Computed values

The Cu-Mg pair (Cu_{i}–Mg_{Hf}) in monoclinic HfO2 (charge +2, spin 1/2, about C1 symmetry, nucleus: Cu with 4 O at 1.81 to 1.84 Å, 1 Mg at 2.49 Å and 1 Hf at 2.65 Å, part of the defect, 3.57 Å from the atom with the most spin) was studied in HSE06 hybrid DFT (remark: not checked against measurements), where its C_Q(⁶³Cu) equals 75.1 MHz and its EFG asymmetry parameter η equals 0.04.
Within DD-PBE0 on HSE06 geometries, substitutional Cu on the Mg site (Cu_{Mg}) in MgO (charge 0, spin 1/2, about D4h symmetry, nucleus: Cu with 6 O at 2.03 to 2.16 Å, part of the defect and with the most spin) (remark: not checked against measurements) is found to have a C_Q(⁶³Cu) of -154 MHz.